Simulation summary

crystal	case	method	remark	oxygen-17 quadrupolar coupling C_Q [MHz]
amorphous InGaZnO4	O atom (bonded to 2 In, 1 Ga and 1 Zn; 3.01 Å from the defect) at interstitial H (charge -1; as H on metal; nearest metals In at 1.7 Å, Ga at 2.4 Å, In at 2.6 Å, In at 3.1 Å and In at 3.2 Å)	LAK on r2SCAN geometries	such values missed their lab check; a learned potential made the glass; usually not the lowest form at this charge	2.24